Calculated properties

TiRu2Ir (space group P4/mmm) by DFT (PBEsol) -> ΔH_f -0.1 eV/atom
Ce2RuBiO6 (space group P4/mmm) by DFT-LDA (remark: doubtful: it includes the strain energy of another functional's geometry) -> ΔH_f -1.9 eV/atom
Ta3Nb3Sn2 (space group Pmm2) by MACE-MPA-0 (machine-learned potential) -> ΔH_f -0.1 eV/atom
Zn5SSe2Te2 (space group R3m) by SevenNet-l3i5 (machine-learned potential) -> ΔH_f -0.6 eV/atom
AlTiO3 (space group P3m1) by MS2 (remark: doubtful: it includes the strain energy of another functional's geometry) -> ΔH_f -3.0 eV/atom
Sr2SnTiO6 (space group P4/mmm), started as P4mm by DFT (PBE) (remark: doubtful: it includes the strain energy of another functional's geometry) -> ΔH_f -2.6 eV/atom
HfSi2N4 (space group Cc) by DFT (PBE) -> ΔH_f -1.1 eV/atom
In2PAs (space group Cm) by DFT (PBE) -> ΔH_f -0.2 eV/atom
Li6CuZn (space group P-6m2) by DFT (PBEsol) -> ΔH_f 0.0 eV/atom
MgCdZn2O4 (space group P1), P1 order with 47% unlike pairs by DFT (PBE) -> ΔH_f -1.6 eV/atom
TaNbAsN (space group Pc) by DFT (PBE) -> ΔH_f -0.6 eV/atom
Sn2GeSi5 (space group Pm) by r²SCAN+rVV10 (remark: doubtful: it includes the strain energy of another functional's geometry) -> ΔH_f 0.1 eV/atom
SnSe, sheet by PET-OMAD-S (machine-learned potential) -> ΔH_f -0.4 eV/atom
MnFeCo2Ni4 (space group Pmm2) by r2SCAN meta-GGA (remark: doubtful: it includes the strain energy of another functional's geometry) -> ΔH_f -0.1 eV/atom
tetragonal CuMnAs by DFT-LDA (remark: doubtful: it includes the strain energy of another functional's geometry) -> ΔH_f 0.1 eV/atom
PbTi2SnSe6 (space group P4/mmm) by LAK (remark: doubtful: it includes the strain energy of another functional's geometry) -> ΔH_f -0.5 eV/atom